Computed values

We ran PBEsol ΔSCF on r2SCAN+rVV10 geometries on a surface Ir atom (bonded to H and 9 Ir; 1.2 Å below the adsorbate-free surface's top heavy atom) beside adsorbed atomic H on Ir(111), with a quarter layer of O in fcc hollows (2×2) (coverage 0.98 per nm²) and found that its iridium 4f7/2 electron binding energy below the Fermi level after calibration against a single experimental peak is 60.39 eV and its ΔBE(Ir 4f7/2) vs. the substrate peak is -0.42 eV.